Calculated properties

Calculations on the prereactive complex in the gas-phase abstraction reaction of RhH(CO)₄ with CF₃ forming Rh(CO)₄ and CHF₃ (S = 1/2) with ωB97X-D3(BJ) yield a Rh-H distance (bond that the reaction breaks) of 1.58 Å, a Rh-H Mayer bond order (bond that the reaction breaks) of 0.78, a C-H distance (bond that the reaction forms) of 3.33 Å and a C-H Mayer bond order (bond that the reaction forms) of 0.00.
Calculations on the gas-phase reaction between RhH(PF₃)₄ and atomic O yielding Rh(PF₃)₄ and OH by abstraction with ωB97X-D3(BJ) yield a Rh-H distance (reacting bond in the first reactant) of 1.59 Å, a Rh-H Mayer bond order (reacting bond in the first reactant) of 0.77 and a Hirshfeld charge on the Rh in the first reactant of -0.02 e.